Simulation summary

formula	symmetry	method	theoretical electronic band gap [eV]
ScInGa2S6	Imm2	r²SCANh	1.1
Al2RuSr	Cmcm, #63	M06-SX	0.0